Al2GaMg8 in No. 71 by DFT-r2SCAN → volume-normalised absorption cross-section of a small spherical particle in water over 400–700 nm 5.8 μm²/μm³, volume-normalised absorption cross-section of a small spherical particle in water over 700–1350 nm 2.5 μm²/μm³
AgPt2PdB in No. 123 by DFT-r2SCAN → volume-normalised absorption cross-section of a small spherical particle in water over 400–700 nm 19 μm²/μm³, volume-normalised absorption cross-section of a small spherical particle in water over 700–1350 nm 3.1 μm²/μm³
BaMgZn4Al2 in R-3m by DFT-r2SCAN → volume-normalised absorption cross-section of a small spherical particle in water over 400–700 nm 9.2 μm²/μm³, volume-normalised absorption cross-section of a small spherical particle in water over 700–1350 nm 4.0 μm²/μm³
Sc3SbN2 in No. 194 by DFT-r2SCAN → volume-normalised absorption cross-section of a small spherical particle in water over 400–700 nm 29 μm²/μm³, volume-normalised absorption cross-section of a small spherical particle in water over 700–1350 nm 5.0 μm²/μm³
Ga2Au2Ca in No. 139 by DFT-r2SCAN → volume-normalised absorption cross-section of a small spherical particle in water over 400–700 nm 27 μm²/μm³, volume-normalised absorption cross-section of a small spherical particle in water over 700–1350 nm 3.8 μm²/μm³
Cu2Y2P3 in No. 12 by DFT-r2SCAN → volume-normalised absorption cross-section of a small spherical particle in water over 400–700 nm 12 μm²/μm³, volume-normalised absorption cross-section of a small spherical particle in water over 700–1350 nm 3.6 μm²/μm³
PtRhRuTa in No. 47 by DFT-r2SCAN → volume-normalised absorption cross-section of a small spherical particle in water over 400–700 nm 6.7 μm²/μm³, volume-normalised absorption cross-section of a small spherical particle in water over 700–1350 nm 3.3 μm²/μm³
CaPd5Sn3 in Cmcm by DFT-r2SCAN → volume-normalised absorption cross-section of a small spherical particle in water over 400–700 nm 24 μm²/μm³, volume-normalised absorption cross-section of a small spherical particle in water over 700–1350 nm 5.0 μm²/μm³